According to vdW-DF-C09, Hf2V3Co (R-3m, no. 166) has a density of states within about 0.2 eV of the Fermi level of 0.798 states/eV per atom.

According to HSE, SnSiO4 (P2221, no. 17) has a volume of 18.3 Å³/atom.